First-principles data

formula & system & functional & remark & ΔE vs. polar Pca21 film [meV per formula unit] \\
\hline
monoclinic (P21/c) ZrO2 with Ba on 3.12% of the cation sites and compensating vacancies on 1.56% of the O sites & clamped to the polar phase's (001) plane at +2% biaxial strain, in its own lowest orientation, one quasi-random Zr31BaO63 cell & DFT (LDA) & not checked against measurements & -49.7 \\